strained cells' stresses (r2SCAN+rVV10) gives GaAlSb2 (#160) (temperature: 300, carriers: holes, doping: 19) a longitudinal elastic modulus (AMSET input) of 101 GPa.
strained cells' stresses (r2SCAN+rVV10) gives InSb2S4I (#12) (temperature: 300, carriers: holes, doping: 19) a longitudinal elastic modulus (AMSET input) of 51 GPa.
r2SCAN predicts that AgZn2InTe4 (#82) (temperature: 300, carriers: electrons, doping: 19) has a longitudinal elastic modulus (AMSET input) of 71 GPa.
r2SCAN gives Ca4Al6O13 (I-43m) (temperature: 300, carriers: electrons, doping: 19) a longitudinal elastic modulus (AMSET input) of 148 GPa.
r2SCAN predicts that BeGeAs2 (I-42d) (temperature: 300, carriers: electrons, doping: 19) has a longitudinal elastic modulus (AMSET input) of 152 GPa.
r2SCAN gives Ba4HfO6 (#167) (temperature: 300, carriers: electrons, doping: 19) a longitudinal elastic modulus (AMSET input) of 137 GPa.
r2SCAN predicts that Cd4ZnS5 (#82) (temperature: 300, carriers: electrons, doping: 19) has a longitudinal elastic modulus (AMSET input) of 90 GPa.
r2SCAN predicts that MgSn2O5 (#63) (temperature: 300, carriers: electrons, doping: 19) has a longitudinal elastic modulus (AMSET input) of 242 GPa.
r2SCAN gives LiNbO3-type zinc tin trioxide (temperature: 300, carriers: electrons, doping: 19) a longitudinal elastic modulus (AMSET input) of 307 GPa.
strained cells' stresses (r2SCAN+rVV10) gives chalcopyrite copper gallium ditelluride (temperature: 300, carriers: holes, doping: 19) a longitudinal elastic modulus (AMSET input) of 96 GPa.